Nb3Al in Pm-3n, Cl at a vacancy of Nb near Nb on Al's site by DFT-PBEsol (remark: not checked against measurements; the lattice has imaginary phonons in one or more functionals; may not be converged with the cell's size; may depend on the cell's size) => formation energy relative to that of Cl on Al's site -0.72 eV